r²SCAN + spin-orbit coupling gives holes in 51R-SiC (R3m) a thermopower at 300 K for a doping level of 1e+18 cm⁻³ of 604 uV/K, a thermopower at 300 K for a doping level of 1e+19 cm⁻³ of 406 uV/K, a thermopower at 300 K for a doping level of 1e+20 cm⁻³ of 212 uV/K and a thermopower at 300 K for a doping level of 1e+21 cm⁻³ of 71 uV/K. HSE06 + spin-orbit coupling gives free holes in La3Ge3Cl2 (C2/m) a thermopower at 300 K for a doping level of 1e+18 cm⁻³ of -7 uV/K and a thermopower at 300 K for a doping level of 1e+19 cm⁻³ of -7 uV/K. HSE06 + spin-orbit coupling predicts that free holes in beta-CdP2 has a thermopower at 300 K for a doping level of 1e+18 cm⁻³ of 599 uV/K, a thermopower at 300 K for a doping level of 1e+19 cm⁻³ of 403 uV/K, a thermopower at 300 K for a doping level of 1e+20 cm⁻³ of 219 uV/K and a thermopower at 300 K for a doping level of 1e+21 cm⁻³ of 75 uV/K. HSE06 + spin-orbit coupling predicts that free holes in 2H delafossite CuYO2 has a thermopower at 300 K for a doping level of 1e+18 cm⁻³ of 762 uV/K, a thermopower at 300 K for a doping level of 1e+19 cm⁻³ of 564 uV/K, a thermopower at 300 K for a doping level of 1e+20 cm⁻³ of 366 uV/K and a thermopower at 300 K for a doping level of 1e+21 cm⁻³ of 173 uV/K. HSE06 + spin-orbit coupling gives free holes in vacancy-ordered double perovskite PtRb2I6 a thermopower at 300 K for a doping level of 1e+18 cm⁻³ of 570 uV/K, a thermopower at 300 K for a doping level of 1e+19 cm⁻³ of 373 uV/K, a thermopower at 300 K for a doping level of 1e+20 cm⁻³ of 190 uV/K and a thermopower at 300 K for a doping level of 1e+21 cm⁻³ of 91 uV/K. HSE06 + spin-orbit coupling predicts that free holes in ordered Cd0.25Zn0.75Se (P-4m2) has a thermopower at 300 K for a doping level of 1e+21 cm⁻³ of 37 uV/K. HSE06 + spin-orbit coupling gives free holes in NiTaB2 (Pnma) a thermopower at 300 K for a doping level of 1e+18 cm⁻³ of 4 uV/K and a thermopower at 300 K for a doping level of 1e+21 cm⁻³ of 6 uV/K.